First-principles data

| Formula | Case | Functional | Remark | C_Q(¹⁷O) [MHz] |
|---|---|---|---|---|
| low-density a-InGaZnO₄ (ρ = 4.75 g/cm³) | O atom (bonded to 2 Ga and 1 Zn; 3.36 Å from the defect) at interstitial H (charge -1; as a hydroxyl; nearest metals Ga at 2.3 Å, Zn at 2.4 Å, In at 2.6 Å, Zn at 2.9 Å and In at 3.0 Å) | LAK on r2SCAN geometries | such values missed their lab check; a learned potential made the glass; metals trap two of the electrons, and in HSE06 such forms are almost never as stable as charge +1 | 4.07 |